First-principles data

According to HSE06, In2SrP2 in R-3m, rhombohedral has a calculated minimum direct band gap of 0.93 eV and a calculated SOC-corrected band gap of 0.93 eV.
At the HSE06 level, SrMnP2O8 in C2/m, monoclinic shows a calculated minimum direct band gap of 3.33 eV.
At the HSE06 level, CdK2Rb2Sb2 in R-3m, rhombohedral shows a calculated minimum direct band gap of 1.38 eV, a calculated SOC-corrected band gap of 1.20 eV and a calculated minimum vertical band gap in the presence of SOC of 1.20 eV.
At the r²SCAN+rVV10 level, C14H15N3O3 in P-1 shows a calculated minimum direct band gap of 2.38 eV.
According to HSE06, GaAgSr2F8 in C2/m, monoclinic has a calculated minimum direct band gap of 4.97 eV and a calculated SOC-corrected band gap of 4.68 eV.
According to HSE06, EuY2Te4 in P2/m has a calculated minimum direct band gap of 0.83 eV.
According to HSE06, PuTeBr in Cmcm, orthorhombic has a calculated minimum direct band gap of 2.31 eV.
At the r2SCAN level, Al3GdEuO7 in P2_1, monoclinic shows a calculated minimum direct band gap of 0.24 eV.
At the GW (G0W0 from r²SCAN) level, RbFe(SO4)2 in P-3 shows a calculated minimum direct band gap of 4.42 eV, a calculated SOC-corrected band gap of 4.37 eV, a quasi-particle pole strength at the valence band top of 0.72 and a quasi-particle pole strength at the conduction band bottom of 0.63.
At the HSE06 level, V2RbO6H in C2/c, monoclinic shows a calculated minimum direct band gap of 4.80 eV and a calculated SOC-corrected band gap of 4.76 eV.
According to r2SCAN, Zr2ON2 in Cc, monoclinic has a calculated minimum direct band gap of 2.44 eV.
At the HSE06 level, AmHF10B2 in P2_1/m, monoclinic shows a calculated minimum direct band gap of 3.50 eV.